Calculated properties

compound & space group & case & functional & remark & electron effective mass m* [mₑ] \\
\hline
MgAlInHfO6 & R3 & - & MVS & - & 0.41 \\
As1 Ba1 Cd1 F1 & P4/nmm & +0.75% uniaxial strain along [001] & HSE06 & - & 0.25 \\
Ca1 Nb1 O6 V1 & Cm & +4.5% shear strain between [010] and [100] & r2SCAN+rVV10 & doubtful & 2.53 \\
Al1 B5 N4 P2 & R3 & +1% biaxial strain in the (0001) plane, other dimensions held & LDA & - & 0.80 \\
C26H18N4Ni & Cmc21 & at 3 GPa & r2SCAN+rVV10 & doubtful & 2.04 \\
wurtzite-stannite Cu2CdGeS4 & Pmn21 & -0.8% uniaxial strain along [001] & r²SCAN & - & 0.15 \\
Al2B2P3Sb & R3m & - & v2-sregTM & - & 0.37 \\
C7H4NiO2S7 & C2/c & at 4 GPa & r²SCAN & - & 2.25 \\
Cs2 Li4 O6 W1 & P-3m1 & - & LDA+U & - & 1.07 \\
C10H15N3O8 & P1 & - & rVV10 & doubtful & 4.36 \\
RhTeBr & P3m1 & - & vdW-DF2 & - & 0.87 \\
In2 S8 Zn5 & I-4m2 & - & HSE06 & - & 0.20 \\
SrCa2Al4O9 & R32 & - & r²SCAN & - & 0.75 \\
La1 O8 Ta2 Y1 & C2 & +1% biaxial strain in the (001) plane & PBEsol & doubtful & 1.31 \\
Ba1 Ca4 Se2 Te3 & Cm & +2.4% biaxial strain in the (010) plane & PBEsol & doubtful & 0.37 \\
beta-O & R-3m & +2% biaxial strain in the (0001) plane & r2SCAN+D3(BJ) & - & 2.95 \\